Calculated properties

crystal; space group; theory; mean distance d_avg of the 5 nearest atoms from the Mg site [angstrom]
Mg2ScMoO6; C2/m; GGA-PBEsol; 2.115